Computed values

According to DFT-r2SCAN, Sr2YPaO6 (space group Fm-3m) has a closest approach in energy of the next band to the lowest conduction band in the vicinity of the CBM of 0.01 eV and a closest approach in energy of the top valence band to the next lower band around the VBM of 0.00 eV. According to a calculation of effective masses (r2SCAN on HSE06's structure, without spin-orbit coupling), ZnCuGeSi2As5 (space group No. 1) has a closest approach in energy of the next band to the lowest conduction band in the vicinity of the CBM of 0.94 eV and a closest approach in energy of the top valence band to the next lower band around the VBM of 0.14 eV. At the DFT-r2SCAN level, α-ZrNCl shows a closest approach in energy of the next band to the lowest conduction band in the vicinity of the CBM of 1.06 eV, a closest approach in energy of the top valence band to the next lower band around the VBM of 0.95 eV and a r²SCAN mean in-plane hole mass of 0.49 m₀.